DFT results

monoclinic zirconium dioxide (P2$_{1}$/c, #14), Pb$_\text{Zr}$ defect, charge -1, spin 1/2, about C1 symmetry, nucleus: O with 3 Zr at 2.10 to 2.22 Å and 1 Pb at 2.43 Å, 2.43 Å from the atom with the most spin
functional: r2SCAN on HSE06 geometries
remark: this charge is never the stable one; in a test radical the isotropic part was over 25% off the all-electron value
¹⁷O hyperfine coupling (A$_{xx}$ + A$_{yy}$ + A$_{zz}$)/3: -37.3 MHz
anisotropic part b of the ¹⁷O hyperfine interaction (A∥ = a$_{iso}$ + 2b): -7.66 MHz

monoclinic hafnia, nearest-neighbor Lu$_\text{Hf}$–Y$_\text{Hf}$ pair, charge -1, spin 1/2, about C1 symmetry, nucleus: O with 2 Hf at 2.00 to 2.09 Å and 1 Lu at 2.16 Å, 2.78 Å from the atom with the most spin
functional: HSE06
remark: this charge is never the stable one
¹⁷O hyperfine coupling (A$_{xx}$ + A$_{yy}$ + A$_{zz}$)/3: -7.41 MHz
anisotropic part b of the ¹⁷O hyperfine interaction (A∥ = a$_{iso}$ + 2b): -6.07 MHz
e²qQ/h for ¹⁷O: 1.13 MHz
electric field gradient asymmetry parameter: 0.28
spin density integrated over the atom's Voronoi cell: 0.034 electrons
s-orbital spin population in the atom's PAW sphere: 0.001 electrons